We ran PBEsol+DMFT at 600 K on SrMnO2 [P4/mmm, No. 123] (double counting: following, kelvin: 600) and found that its proportion of states on the magnetic ions at that gap's poorer edge is 0.0 %.
When La2Cr2As2O3 [I4/mmm] (double counting: following, kelvin: 600) is calculated with PBEsol+DMFT at 600 K, the proportion of states on the magnetic ions at that gap's poorer edge is 0.0 %.
We ran PBEsol+DMFT at 600 K on Ra2FeRuO6 [P-6m2, No. 187] (double counting: following, kelvin: 600) and found that its proportion of states on the magnetic ions at that gap's poorer edge is 25 %.
When Ac2NiTcO6 [P21/c, No. 14] (double counting: following, kelvin: 600) is calculated with PBEsol+DMFT at 600 K, the proportion of states on the magnetic ions at that gap's poorer edge is 60 %.
When Sr4Fe4O11 [Cmmm] (double counting: following, kelvin: 600) is calculated with PBEsol+DMFT at 600 K, the proportion of states on the magnetic ions at that gap's poorer edge is 24 %.
When NiRe2O8 (nickel(II) perrhenate) [C2/m, No. 12] is calculated with PBEsol+DMFT at 600 K, the proportion of states on the magnetic ions at that gap's poorer edge is 1 %.
When LaAcNiGaO6 [Cm, No. 8] (double counting: following, kelvin: 600) is calculated with PBEsol+DMFT at 600 K, the proportion of states on the magnetic ions at that gap's poorer edge is 0.0 %.
We ran PBEsol+DMFT at 600 K on TlVI4 [I41/a, No. 88] (double counting: following, kelvin: 600) and found that its proportion of states on the magnetic ions at that gap's poorer edge is 71 %.
We ran PBEsol+DMFT at 600 K on Ba2FeRuO6 [P-6m2] (double counting: following, kelvin: 600) and found that its proportion of states on the magnetic ions at that gap's poorer edge is 26 %.
We ran PBEsol+DMFT at 600 K on Rb2MnCl6 [Fm-3m, No. 225] and found that its proportion of states on the magnetic ions at that gap's poorer edge is 13 %.
When SrLaMnO4 [I4mm, No. 107] (double counting: following, kelvin: 600) is calculated with PBEsol+DMFT at 600 K, the proportion of states on the magnetic ions at that gap's poorer edge is 60 %.
When VOBr (vanadium(III) oxide bromide) [Pmmn, No. 59] (double counting: following, kelvin: 600) is calculated with PBEsol+DMFT at 600 K, the proportion of states on the magnetic ions at that gap's poorer edge is 84 %.
When Sr3Fe2O5 [Immm] (double counting: following, kelvin: 600) is calculated with PBEsol+DMFT at 600 K, the proportion of states on the magnetic ions at that gap's poorer edge is 63 %.
When Sr2CrMn2As2O2 [I4/mmm, No. 139] (double counting: following, kelvin: 600) is calculated with PBEsol+DMFT at 600 K, the proportion of states on the magnetic ions at that gap's poorer edge is 4 %.
When MnZrBr6 [P-31c, No. 163] is calculated with PBEsol+DMFT at 600 K, the proportion of states on the magnetic ions at that gap's poorer edge is 0.0 %.
When KNaMnO2 [Cccm] is calculated with PBEsol+DMFT at 600 K, the proportion of states on the magnetic ions at that gap's poorer edge is 0.0 %.
We ran PBEsol+DMFT at 600 K on CrPS3 [C2/m, No. 12] (double counting: following, kelvin: 600) and found that its proportion of states on the magnetic ions at that gap's poorer edge is 55 %.
We ran PBEsol+DMFT at 600 K on Cs2LiMoCl6 [Imm2] (double counting: following, kelvin: 600) and found that its proportion of states on the magnetic ions at that gap's poorer edge is 76 %.
When CsSmMnSe3 [Cmcm, No. 63] is calculated with PBEsol+DMFT at 600 K (remark: 4f levels left out), the proportion of states on the magnetic ions at that gap's poorer edge is 23 %.
When MnTiI4 [P-3m1] (double counting: following, kelvin: 600) is calculated with PBEsol+DMFT at 600 K, the proportion of states on the magnetic ions at that gap's poorer edge is 90 %.
When LiFeO2 (lithium iron dioxide) [Pna21, No. 33] is calculated with PBEsol+DMFT at 600 K, the proportion of states on the magnetic ions at that gap's poorer edge is 42 %.
When Mn5O9 [C2/m, No. 12] (double counting: following, kelvin: 600) is calculated with PBEsol+DMFT at 600 K, the proportion of states on the magnetic ions at that gap's poorer edge is 50 %.
We ran PBEsol+DMFT at 600 K on LiFeTeBr [P4/nmm, No. 129] (kelvin: 600) and found that its proportion of states on the magnetic ions at that gap's poorer edge is 85 %.
We ran PBEsol+DMFT at 600 K on CrVO3 [R3c, No. 161] (double counting: following, kelvin: 600) and found that its proportion of states on the magnetic ions at that gap's poorer edge is 73 %.